Simulation summary

| Formula | Space group | Method | Lowest zone-centre optic mode frequency (negative when imaginary) [cm-1] |
|---|---|---|---|
| HgAl$_2$ | Fm$\bar{3}$m, #225 | SOGGA | 207.4 |